free-standing (011) slab of monoclinic (P21/c) HfO$_{2}$ with 8 cation layers, H$_{2}$O coverage of 4 per 37 Å² on each side
functional: r²SCAN+rVV10
remark: not checked against measurements
σ$_{surf}$ along the 5.09 Å cell vector (tension-positive convention): -0.05 N/m
surface stress in the in-plane direction orthogonal to the 5.09 Å edge of the surface cell (positive values tensile): 0.23 N/m
magnitude of the shear component of the surface stress along the 5.09 Å axis: 0.35 N/m